orthorhombic Cu2GeSe3 [Imm2] by DFT (PBEsol) -> Debye temperature from elastic constants 264.8 K; vs experimental value: Debye temperature 168 K
monoclinic CaLa₂TiO₆ [C2/m, No. 12] by DFT (PBEsol) -> Debye temperature from elastic constants 420.0 K
rhombohedral Ra₂LaSbO₆ [R3̄, No. 148] by r2SCAN meta-GGA (remark: doubtful) -> Debye temperature from elastic constants 364.1 K
rhombohedral NaLiSn₂I₆ [R3, No. 146] by DFT (PBEsol) -> Debye temperature from elastic constants 114.0 K
tetragonal Zn₅SSe₄ [I4̄m2, No. 119] by DFT (PBEsol) -> Debye temperature from elastic constants 287.0 K
tetragonal PtCuAl₂ [I4̄m2, No. 119] by DFT (PBEsol) -> Debye temperature from elastic constants 364.0 K
tetragonal Y₂MgAl [P4/mmm, No. 123] by HSE06 hybrid DFT -> Debye temperature from elastic constants 352.8 K
tetragonal Cs₂SrCdBi₂ [P4̄m2, No. 115] by HSE06 hybrid DFT -> Debye temperature from elastic constants 116.4 K
hexagonal Ca₃Mg [P6₃/mmc, No. 194] by PET-OMAD-S (machine-learned potential) -> Debye temperature from elastic constants 220.5 K
open-framework Si (Si24) by PET-OMAD-S (machine-learned potential) -> Debye temperature from elastic constants 532.3 K; vs experimental value: Si (diamond, Fd-3m): Debye temperature 625 K (mean value)
monoclinic Zn₂Pb₂Bi₃As [C2, No. 5] by DFT (PBEsol) -> Debye temperature from elastic constants 136.9 K
rhombohedral KTlPb₂Br₆ [R3, No. 146] by DFT (PBEsol) -> Debye temperature from elastic constants 98.63 K
rhombohedral KIrS₂ [R3m, No. 160] by DFT (PBEsol) -> Debye temperature from elastic constants 311.6 K
orthorhombic Bi₄O₄TeS [Cmmm, No. 65] by MACE-MPA-0 (machine-learned potential) -> Debye temperature from elastic constants 188.6 K
tetragonal TiNbMoZn [P4mm, No. 99] by N12 -> Debye temperature from elastic constants 304.4 K
rhombohedral LaPtSi₂ [R3̄m, No. 166] by DFT (PBEsol) -> Debye temperature from elastic constants 330.0 K